Calculated properties

- free-standing (100) slab of tetragonal (P42/nmc) Hf₀.₅Zr₀.₅O₂ with 8 cation layers, orientation given in the axes of a 3.6 × 3.6 × 5.2 Å cell, Hf planes alternating with Zr planes, 5 H₂O per surface, in-plane cell area 37 Å²: r2SCAN+rVV10 (remark: not checked against measurements; it may have no barrier to the lower form; only metastable) tension-positive surface stress at right angles to the cell's 5.18 Å side -1.88 N/m, abs. shear surface stress (along the 5.18 Å cell axis) 0.40 N/m